Simulation summary

According to LAK on r2SCAN geometries, an In atom (bonded to 4 O; to 5 O without the defect; 3.41 Å from the defect) at an O vacancy holding two H (charge +2; as one H on metal and a hydroxyl; the missing O was bonded to 2 In, 1 Ga and 1 Zn; nearest metals Zn at 2.0 Å, Ga at 2.1 Å, In at 2.6 Å, In at 2.7 Å and Ga at 3.3 Å) in low-density amorphous InGaZnO₄ (4.75 g/cm³) (remark: such values missed their lab check, which had only other elements; a learned potential made the glass) has a ¹¹⁵In NMR quadrupolar coupling parameter C_Q of -233 MHz. According to LAK on r2SCAN geometries, an In atom (bonded to 5 O; to 6 O without the defect; 2.10 Å from the defect) at an O vacancy (charge +2; the missing O was bonded to 4 In; nearest metals In at 2.1 Å, In at 2.2 Å, In at 2.9 Å, In at 3.0 Å and In at 3.9 Å) in amorphous form of In₂O₃ (remark: such values missed their lab check, which had only other elements; a learned potential made the glass) has a ¹¹⁵In NMR quadrupolar coupling parameter C_Q of 218 MHz.